Crystal; Symmetry; Case; Theory; Remark; Result
Mg2ScNbO6; Fm-3m; -; DFT-PBEsol; doubtful; hole effective mass (harmonic mean over directions) 1.533 m_e
VZn₃; Cmcm; -; HSEsol; -; calculated band gap 0.00 eV
SrCoO₆Br; P312; -; PET-OMat-S (machine-learned potential); -; "elastic constant C44 39.40 GPa; Poisson's ratio (Voigt–Reuss–Hill average) 0.291; polycrystalline longitudinal sound velocity 6.106 km/s; transverse elastic wave velocity in the polycrystal 3.316 km/s; Debye temperature from elastic constants 470.1 K"
Mg₃BN₃; P6₃/mmc; ε_biax = -1.5% in the (0001) plane; r²SCANh; -; calculated band gap 2.69 eV